Calculated properties

r2SCAN run on non-crystalline In–Ga–Zn oxide with [In]:[Ga]:[Zn] = 1:1:2, O atom (bonded to 1 Ga and 2 Zn; 3.88 Å from the defect) at an O vacancy holding one H (charge +1; as H on metal; the missing O was bonded to 2 In and 2 Zn; nearest metals Zn at 1.9 Å, In at 2.1 Å, In at 2.5 Å, Zn at 3.0 Å and Ga at 3.4 Å) (remark: such values missed their lab check; a learned potential made the glass) finished: ¹⁷O quadrupole coupling constant (C_Q) = 4.69 MHz, electric field gradient asymmetry parameter = 0.75
r2SCAN run on non-crystalline In–Ga–Zn oxide with [In]:[Ga]:[Zn] = 1:2:1, O atom (bonded to 2 In and 1 Ga; 2.92 Å from the defect) at an O vacancy holding one H (charge +1; as H on metal; the missing O was bonded to 1 In, 2 Ga and 1 Zn; nearest metals Ga at 1.8 Å, Ga at 2.1 Å, In at 2.2 Å, Zn at 2.4 Å and Zn at 3.6 Å) (remark: such values missed their lab check; a learned potential made the glass) finished: ¹⁷O quadrupole coupling constant (C_Q) = 4.22 MHz, electric field gradient asymmetry parameter = 0.80
LAK on r2SCAN geometries run on amorphous In-Ga-Zn oxide (In:Ga:Zn = 4:1:1), O atom (bonded to 4 In; 3.78 Å from the defect) at interstitial H (charge +1; as a hydroxyl; nearest metals In at 2.4 Å, In at 2.6 Å, In at 2.7 Å, Zn at 2.7 Å and In at 3.1 Å) (remark: such values missed their lab check; a learned potential made the glass) finished: ¹⁷O quadrupole coupling constant (C_Q) = -1.34 MHz
r2SCAN run on InGaZnO4 in the amorphous phase, O atom (bonded to 2 Ga and 1 Zn; 3.97 Å from the defect) at an O vacancy holding one H (charge -1; as H on metal; the missing O was bonded to 1 In and 3 Ga; nearest metals Ga at 2.0 Å, Ga at 2.2 Å, Ga at 2.5 Å, In at 2.5 Å and In at 2.9 Å) (remark: such values missed their lab check; a learned potential made the glass; metals trap two of the electrons, and in HSE06 such forms are almost never as stable as charge +1) finished: ¹⁷O quadrupole coupling constant (C_Q) = 4.74 MHz, electric field gradient asymmetry parameter = 0.73
r2SCAN run on amorphous Ga-Zn oxide (Ga:Zn = 1:5), O atom (bonded to 4 Zn; 2.73 Å from the defect) at interstitial H (charge +1; as a hydroxyl; nearest metals Zn at 2.4 Å, Zn at 2.6 Å, Zn at 2.6 Å, Zn at 2.6 Å and Zn at 2.7 Å) (remark: such values missed their lab check; a learned potential made the glass; the sign means little, as η is near 1) finished: ¹⁷O quadrupole coupling constant (C_Q) = -1.45 MHz, electric field gradient asymmetry parameter = 0.93
HSE06 on r2SCAN geometries run on amorphous In-Zn mixed oxide with a molar In-to-Zn ratio of 2:1, O atom (bonded to 5 In; 3.69 Å from the defect) at interstitial H (charge -1; as a hydroxyl; nearest metals Zn at 2.5 Å, Zn at 2.6 Å, In at 2.6 Å, In at 2.6 Å and In at 2.8 Å) (remark: such values missed their lab check; a learned potential made the glass; it may ionize in a larger cell; metals trap two of the electrons, and in HSE06 such forms are almost never as stable as charge +1; includes a lasting rearrangement of the glass) finished: ¹⁷O quadrupole coupling constant (C_Q) = 3.28 MHz
r2SCAN run on non-crystalline In–Ga–Zn oxide with [In]:[Ga]:[Zn] = 5:1:6, O atom (bonded to 1 Ga and 3 Zn; 3.42 Å from the defect) at interstitial H (charge -1; as a hydroxyl; nearest metals In at 2.6 Å, In at 2.7 Å, In at 2.7 Å, Zn at 2.8 Å and Ga at 2.9 Å) (remark: such values missed their lab check; a learned potential made the glass; metals trap two of the electrons, and in HSE06 such forms are almost never as stable as charge +1; includes a lasting rearrangement of the glass) finished: ¹⁷O quadrupole coupling constant (C_Q) = 4.74 MHz, electric field gradient asymmetry parameter = 0.84
LAK on r2SCAN geometries run on non-crystalline In–Ga–Zn oxide with [In]:[Ga]:[Zn] = 10:1:1, O atom (bonded to 4 In; 3.33 Å from the defect) at interstitial H (charge +1; as a hydroxyl; nearest metals In at 2.6 Å, In at 2.7 Å, In at 2.8 Å, Ga at 3.0 Å and In at 3.2 Å) (remark: such values missed their lab check; a learned potential made the glass; the sign means little, as η is near 1) finished: ¹⁷O quadrupole coupling constant (C_Q) = 1.76 MHz
r2SCAN run on amorphous In-Ga oxide (In:Ga = 1:5), O atom (neighbours Ga at 1.84 Å (which has 5 O), Ga at 1.86 Å (4 O), Ga at 2.06 Å (5 O); 2.51 Å from the defect) at interstitial H (charge -1; as H on metal; nearest metals Ga at 1.6 Å, Ga at 2.6 Å, Ga at 3.1 Å, Ga at 3.2 Å and Ga at 3.3 Å) (remark: such values missed their lab check; a learned potential made the glass; usually not the lowest form at this charge) finished: ¹⁷O quadrupole coupling constant (C_Q) = 6.60 MHz, electric field gradient asymmetry parameter = 0.59
r2SCAN run on non-crystalline In–Ga–Zn oxide with [In]:[Ga]:[Zn] = 1:1:4, O atom (neighbours Zn at 1.87 Å (which has 4 O), Zn at 2.07 Å (4 O), In at 2.10 Å (5 O), Zn at 2.44 Å (5 O); 3.99 Å from the defect) at an O vacancy (charge 0; the missing O was bonded to 1 Ga and 2 Zn; nearest metals Ga at 1.5 Å, Zn at 1.7 Å, Zn at 1.7 Å, Zn at 3.4 Å and Zn at 3.4 Å) (remark: such values missed their lab check; a learned potential made the glass) finished: ¹⁷O quadrupole coupling constant (C_Q) = 2.91 MHz, electric field gradient asymmetry parameter = 0.60
HSE06 on r2SCAN geometries run on amorphous In-Ga-Zn oxide (In:Ga:Zn = 2:1:2), O atom (bonded to 1 In and 3 Zn; 3.47 Å from the defect) at interstitial H (charge -1; as a hydroxyl; nearest metals Zn at 2.5 Å, In at 2.6 Å, Ga at 2.6 Å, Zn at 2.6 Å and Zn at 2.7 Å) (remark: such values missed their lab check; a learned potential made the glass; it may ionize in a larger cell; metals trap two of the electrons, and in HSE06 such forms are almost never as stable as charge +1) finished: ¹⁷O quadrupole coupling constant (C_Q) = -2.92 MHz
r2SCAN run on non-crystalline In–Ga–Zn oxide with [In]:[Ga]:[Zn] = 1:3:2, O atom (bonded to 1 In, 1 Ga and 1 Zn at 1.80 to 2.07 Å), non-defective cell, melt-quench realization 1 (remark: such values missed their lab check; a learned potential made the glass) finished: ¹⁷O quadrupole coupling constant (C_Q) = 3.48 MHz, electric field gradient asymmetry parameter = 0.52
HSE06 on r2SCAN geometries run on amorphous In-Ga oxide (In:Ga = 3:1), O atom (bonded to 1 In and 2 Ga; 1.83 Å from the defect) at interstitial H (charge -1; as a hydroxyl; nearest metals In at 2.7 Å, In at 2.7 Å, In at 2.7 Å, Ga at 2.8 Å and In at 3.2 Å) (remark: such values missed their lab check; a learned potential made the glass; metals trap two of the electrons, and in HSE06 such forms are almost never as stable as charge +1; includes a lasting rearrangement of the glass) finished: ¹⁷O quadrupole coupling constant (C_Q) = 4.33 MHz
HSE06 on r2SCAN geometries run on non-crystalline In–Ga–Zn oxide with [In]:[Ga]:[Zn] = 2:3:1, O atom (bonded to 4 In; 2.94 Å from the defect) at an O vacancy (charge 0; the missing O was bonded to 2 In, 1 Ga and 1 Zn; nearest metals Ga at 1.6 Å, In at 1.7 Å, Zn at 2.1 Å, In at 2.5 Å and In at 3.5 Å) (remark: such values missed their lab check; a learned potential made the glass) finished: ¹⁷O quadrupole coupling constant (C_Q) = -2.38 MHz
HSE06 on r2SCAN geometries run on non-crystalline In–Ga–Zn oxide with [In]:[Ga]:[Zn] = 5:1:3, O atom (bonded to 3 In and 1 Zn; 3.20 Å from the defect) at interstitial H (charge -1; as a hydroxyl; nearest metals Zn at 2.6 Å, In at 2.6 Å, Zn at 3.0 Å, In at 3.0 Å and In at 3.2 Å) (remark: such values missed their lab check; a learned potential made the glass; it may ionize in a larger cell; metals trap two of the electrons, and in HSE06 such forms are almost never as stable as charge +1; includes a lasting rearrangement of the glass) finished: ¹⁷O quadrupole coupling constant (C_Q) = -2.35 MHz
r2SCAN run on amorphous In-Zn mixed oxide with a molar In-to-Zn ratio of 1:5, O atom (bonded to 2 In and 2 Zn at 1.98 to 2.24 Å), non-defective cell, melt-quench realization 1 (remark: such values missed their lab check; a learned potential made the glass) finished: ¹⁷O quadrupole coupling constant (C_Q) = -3.32 MHz, electric field gradient asymmetry parameter = 0.30
r2SCAN run on amorphous In2O3, O atom (bonded to 5 In; to 4 In without the defect; 2.83 Å from the defect) at an O vacancy (charge +2; the missing O was bonded to 4 In; nearest metals In at 2.1 Å, In at 2.2 Å, In at 2.3 Å, In at 2.7 Å and In at 3.5 Å) (remark: such values missed their lab check; a learned potential made the glass; the structure isn't a minimum in HSE06; includes a lasting rearrangement of the glass) finished: ¹⁷O quadrupole coupling constant (C_Q) = -1.52 MHz, electric field gradient asymmetry parameter = 0.89
LAK on r2SCAN geometries run on amorphous In-Zn mixed oxide with a molar In-to-Zn ratio of 1:1, O atom (bonded to 4 Zn; 3.12 Å from the defect) at interstitial H (charge -1; as a hydroxyl; nearest metals Zn at 2.2 Å, Zn at 2.4 Å, In at 2.6 Å, In at 2.6 Å and In at 2.7 Å) (remark: such values missed their lab check; a learned potential made the glass; metals trap two of the electrons, and in HSE06 such forms are almost never as stable as charge +1; includes a lasting rearrangement of the glass) finished: ¹⁷O quadrupole coupling constant (C_Q) = -2.57 MHz
LAK on r2SCAN geometries run on non-crystalline In–Ga–Zn oxide with [In]:[Ga]:[Zn] = 3:1:1, O atom (bonded to 2 In and 1 Ga; 2.95 Å from the defect) at an O vacancy (charge +2; the missing O was bonded to 3 In and 1 Ga; nearest metals Ga at 2.1 Å, In at 2.5 Å, In at 2.5 Å, In at 2.7 Å and In at 3.3 Å) (remark: such values missed their lab check; a learned potential made the glass) finished: ¹⁷O quadrupole coupling constant (C_Q) = 6.27 MHz
LAK on r2SCAN geometries run on amorphous In-Zn mixed oxide with a molar In-to-Zn ratio of 1:2, O atom (bonded to 3 Zn; 3.64 Å from the defect) at an O vacancy (charge 0; the missing O was bonded to 2 In and 2 Zn; nearest metals In at 1.5 Å, Zn at 1.9 Å, In at 2.6 Å, Zn at 3.0 Å and Zn at 3.0 Å) (remark: such values missed their lab check; a learned potential made the glass) finished: ¹⁷O quadrupole coupling constant (C_Q) = 4.41 MHz
LAK on r2SCAN geometries run on amorphous In-Ga oxide (In:Ga = 2:1), O atom (bonded to 3 In and 1 Ga; 2.89 Å from the defect) at interstitial H (charge -1; as H on metal; nearest metals In at 1.8 Å, In at 2.2 Å, In at 2.5 Å, In at 3.0 Å and In at 3.2 Å) (remark: such values missed their lab check; a learned potential made the glass; usually not the lowest form at this charge; includes a lasting rearrangement of the glass) finished: ¹⁷O quadrupole coupling constant (C_Q) = 4.21 MHz
HSE06 on r2SCAN geometries run on amorphous In-Zn mixed oxide with a molar In-to-Zn ratio of 1:3, O atom (bonded to 1 In and 3 Zn; 3.91 Å from the defect) at an O vacancy (charge +2; the missing O was bonded to 2 In and 2 Zn; nearest metals In at 1.6 Å, Zn at 2.8 Å, In at 2.8 Å, Zn at 3.2 Å and Zn at 3.2 Å) (remark: such values missed their lab check; a learned potential made the glass; includes a lasting rearrangement of the glass) finished: ¹⁷O quadrupole coupling constant (C_Q) = -1.62 MHz
r2SCAN run on amorphous In-Zn mixed oxide with a molar In-to-Zn ratio of 5:1, O atom (bonded to 3 In; 1.72 Å from the defect) at interstitial H (charge +1; as a hydroxyl; nearest metals In at 2.5 Å, In at 2.7 Å, In at 2.8 Å, In at 2.8 Å and In at 2.9 Å) (remark: such values missed their lab check; a learned potential made the glass; the sign means little, as η is near 1) finished: ¹⁷O quadrupole coupling constant (C_Q) = 3.64 MHz, electric field gradient asymmetry parameter = 1
LAK on r2SCAN geometries run on amorphous Ga-Zn mixed oxide with a molar Ga-to-Zn ratio of 5:1, O atom (bonded to 2 Ga and 1 Zn at 1.82 to 2.05 Å) (the lower in coupling of 2 such), non-defective cell, melt-quench realization 2 (remark: such values missed their lab check; a learned potential made the glass) finished: ¹⁷O quadrupole coupling constant (C_Q) = 5.11 MHz
LAK on r2SCAN geometries run on amorphous In-Ga-Zn oxide (In:Ga:Zn = 2:2:1), O atom (bonded to 2 Ga and 1 Zn; 3.13 Å from the defect) at interstitial H (charge +1; as a hydroxyl; nearest metals Ga at 2.4 Å, In at 2.5 Å, Zn at 2.8 Å, Ga at 2.9 Å and In at 3.4 Å) (remark: such values missed their lab check; a learned potential made the glass) finished: ¹⁷O quadrupole coupling constant (C_Q) = 4.99 MHz
HSE06 on r2SCAN geometries run on non-crystalline In–Ga–Zn oxide with [In]:[Ga]:[Zn] = 2:1:1, O atom (bonded to 1 In, 2 Ga and 1 Zn; 3.44 Å from the defect) at an O vacancy holding one H (charge -1; as H on metal; the missing O was bonded to 1 Ga and 2 Zn; nearest metals Zn at 1.6 Å, Ga at 1.6 Å, Zn at 2.2 Å, Zn at 2.6 Å and In at 3.3 Å) (remark: such values missed their lab check; a learned potential made the glass; the structure isn't a minimum in HSE06; it may ionize in a larger cell; metals trap two of the electrons, and in HSE06 such forms are almost never as stable as charge +1; the sign means little, as η is near 1) finished: ¹⁷O quadrupole coupling constant (C_Q) = 3.87 MHz